Simulation summary

With r2SCAN meta-GGA, we obtain for Y6Bi17WO36 (No. 1) a volumetric mass density of 7.79 g/cc, an E_compound − E_competing phases of 108 meV per atom and a cohesive energy (E_coh) of 4.80 eV per atom.
Calculations on CaMg3Si4O12 (C2) with r2SCAN meta-GGA yield a volumetric mass density of 3.20 g/cc, an E_compound − E_competing phases of 16 meV per atom and a cohesive energy (E_coh) of 6.11 eV per atom.
With rev-vdW-DF2, we obtain for La3Sb2S (Fddd) a volumetric mass density of 6.14 g/cc, an E_compound − E_competing phases of 34 meV per atom and a DOS(EF) of 0.38 per eV per atom.
With r2SCAN meta-GGA, we obtain for NaAuO2 (No. 14) a volumetric mass density of 7.56 g/cc and a cohesive energy (E_coh) of 3.43 eV per atom.
Calculations on thortveitite-type Cd2V2O7 with r2SCAN meta-GGA yield a volumetric mass density of 4.71 g/cc, an E_compound − E_competing phases of -41 meV per atom and a cohesive energy (E_coh) of 5.00 eV per atom.
With r2SCAN+rVV10, we obtain for RhSe2Cl7 (P21/c) a volumetric mass density of 3.23 g/cc, an E_compound − E_competing phases of 16 meV per atom and a cohesive energy (E_coh) of 2.67 eV per atom.
Calculations on TmPt2B (No. 180) with r2SCAN meta-GGA yield a volumetric mass density of 14.91 g/cc, an E_compound − E_competing phases of -68 meV per atom and a DOS(EF) of 0.19 per eV per atom.
Calculations on BaZn2O3 (No. 71) with r2SCAN meta-GGA yield a volumetric mass density of 6.59 g/cc, an E_compound − E_competing phases of 23 meV per atom and a cohesive energy (E_coh) of 4.28 eV per atom.
Calculations on Pd2Al5 (No. 194) with r2SCAN meta-GGA yield a volumetric mass density of 5.19 g/cc, an E_compound − E_competing phases of 64 meV per atom, a cohesive energy (E_coh) of 4.25 eV per atom and a DOS(EF) of 0.32 per eV per atom.